First-principles data

r2SCAN + spin-orbit coupling run on alpha-CrCdO₄, p-type carriers finished: Seebeck coefficient S at T = 300 K and doping concentration 1e+18 cm⁻³ = 546 μV/K, Seebeck coefficient S at T = 300 K and doping concentration 1e+19 cm⁻³ = 350 μV/K, Seebeck coefficient S at T = 300 K and doping concentration 1e+20 cm⁻³ = 170 μV/K, Seebeck coefficient S at T = 300 K and doping concentration 1e+21 cm⁻³ = 84 μV/K
r2SCAN + spin-orbit coupling run on Cd₂P₃I (No. 15) finished: intrinsic σ/τ along the most conductive axis at 900 K = 0.0018 ×10¹⁸ per Ω m s, undoped electrical conductivity over relaxation time along the second principal axis at 900 K = 0.0014 ×10¹⁸ per Ω m s, smallest eigenvalue of the σ/τ tensor at zero doping and 900 K = 0.0010 ×10¹⁸ per Ω m s
DFT (r2SCAN) run on ZnCaSrF₆ (No. 163), at 300 K finished: third- to second-order force ratio F3/F2 in percent at classical thermal displacements = 25, 4ph percentage of the scattering rate of heat-carrying modes = 12, tunnelling contribution as a percentage of thermal conductivity = 21
DFT (r2SCAN) run on SnMg₂SiP₄ (No. 82) finished: elastic stiffness C16 = -1.0 GPa
DFT (r2SCAN) run on CaGeWO6 (P-31c), at 600 K finished: κL along a in a single 100 nm grain = 2.6 W m-1 K-1, lattice thermal conductivity along the b axis within a single 100 nm grain = 2.6 W m-1 K-1, grain-interior phonon thermal conductivity parallel to c at 100 nm grain size = 1.4 W m-1 K-1
DFT (r2SCAN) run on V₈N (No. 136), at 300 K (remark: metallic, and in good metals electrons carry most of the heat; the lattice part leaves out scattering by electrons, so may be too high) finished: κph = 42 W m-1 K-1, lattice contribution to thermal conductivity in the isotopically pure limit = 42 W m-1 K-1, lattice contribution to the thermal conductivity with 100 nm grains = 24 W m-1 K-1, phonon thermal diffusivity Dph = 15 mm²/s, CV per unit volume = 2.86 MJ/(m³ K), heat-capacity-weighted anharmonic phonon linewidth as a percentage of frequency = 0.26
DFT (r2SCAN) run on cubic GaN finished: peak center of the strongest Raman line = 546 cm⁻¹, strongest Raman peak area as % of total spectral area = 100, scattering efficiency of the strongest Raman-active phonon = 86 ×10⁻⁹ per cm per sr, summed Raman efficiency ΣS_i (all peaks) = 86 ×10⁻⁹ per cm per sr, mean ε∞ = 5.50 [lab value: electronic permittivity 5.35 (zinc blende, single crystal, 300 K)]
DFT (r2SCAN) run on Nb5Ge3B (P63/mcm) finished: linear strain along a (%) per 1% increase in volume = 0.31, per cent change in c-axis length for a unit-cell volume change of 1 per cent = 0.39